With DFT (PBE), we obtain for Zr₂V₃N₃ (C2) a formation energy of -1.17 eV per atom.